## Sc₂ZnO₄ [R3m]
SOGGA11 results
θD from the mean sound velocity: 497.3 K